With r2SCAN meta-GGA, we obtain for the Ti3Sn7O20(010) surface (space group Cmmm) a γ_surf of 1.05 J/m^2.
Calculations on Ga2Al4O9 (space group P-3c1) with r²SCAN+rVV10 yield an elongation of the equilibrium crystal shape of 1, a particle flatness (Wulff model) of 1.146, an area fraction of the dominant facet family in the Wulff shape of 31 %, a Wulff-averaged surface energy of 2.06 J/m^2, a formation energy of a 5-nanometer particle of -2.808 eV per atom and an equilibrium morphology sphericity of 0.95.